Computed values

We ran TASK on interstitial H near the interface of amorphous Al2O3 on bixbyite In2O3(001) (2.1 Å into the bixbyite In2O3 from interface 1, bonded to 1 O at charge +1, bonded to 1 In at charge -1) (remark: one site in one model; a metastable level in HSE06; not converged with the cell's size; the same calculation in HSE06 missed its lab check) and found that its charge-transition level (0/-1) above the valence band edge of bixbyite In2O3 is 1.53 eV.